First-principles data

Pb3CdSTe3 (Amm2) by r2SCAN meta-GGA → formation energy -0.52 eV/atom
ScRuRhGa (F-43m) by RPA@r2SCAN → formation energy -0.74 eV/atom
MnPd7 (Fm-3m) by TPSS (remark: not the ground state; doubtful: it includes the strain energy of another functional's geometry) → formation energy -0.13 eV/atom
Ba2Sb (Fm-3m) by DFT-LDA → formation energy -0.88 eV/atom
HfZrNbN2 (R3m) by MS0 → formation energy -1.37 eV/atom
Sr2CdO2Br2 (C2/m) by WC → formation energy -2.29 eV/atom
Ni4CuAgAl6 (C2/m) by optB86b-vdW (remark: doubtful: it includes the strain energy of another functional's geometry) → formation energy -0.46 eV/atom
CuInSiTe4 (I-4) by MS0 → formation energy -0.16 eV/atom
BaRu2Cd (R-3m) by r2SCAN meta-GGA → formation energy 0.27 eV/atom
NbCu2 (I4/mmm) by DFT (PBEsol) → formation energy 0.06 eV/atom
ZrPd2Sn (P63/mmc) by HSE06 hybrid DFT → formation energy -0.87 eV/atom
Ca2Mg2AgAu3Zn2 (C2) by MACE-MPA-0 (machine-learned potential) → formation energy -0.51 eV/atom
IrRhZn4Si2 (P-6m2) by vdW-DF-cx → formation energy -0.41 eV/atom
Ir3PtAl4 (Pmmm) by PET-OMat-S (machine-learned potential) → formation energy -0.93 eV/atom
YSc3O6 (R-3) by MACE-MPA-0 (machine-learned potential) → formation energy -3.59 eV/atom
Na2TaBiO6 (Fm-3m) by DFT (PBEsol) → formation energy -1.85 eV/atom
LaCu2P2 (P-3m1) by r2SCAN meta-GGA → formation energy -0.80 eV/atom
Ta2W3C5 (Amm2) by MACE-MPA-0 (machine-learned potential) → formation energy -0.19 eV/atom
Al4PAs2Sb (P-4m2) by DFT-LDA → formation energy -0.39 eV/atom
Ti2RhPtGa2 (P-6m2) by MS-PBEl → formation energy -0.86 eV/atom
ordered Ba0.5Sr0.5Zn (P4/mmm) by r2SCAN meta-GGA → formation energy -0.16 eV/atom
TiMo2Al9 (Fmmm) by DFT-LDA (remark: doubtful: it includes the strain energy of another functional's geometry) → formation energy -0.36 eV/atom
BeAg2GeS4 (I-42m) by DFT-LDA → formation energy -0.47 eV/atom
BaCaAuP (F-43m) by TM → formation energy -0.80 eV/atom